N substituting for O near the a-SiO$_{2}$/a-InGaZnO$_{4}$ interface, 1.1 Å from interface 2 on the amorphous InGaZnO$_{4}$ side
functional: HSE06
remark: one site in one model; one charge is only metastable; the defect moves or rebonds away from this site; includes a wider rearrangement of the stack; an unsure charge correction; this method missed its lab check
transition level above valence band of amorphous InGaZnO4 (+4/+3): 5.01 eV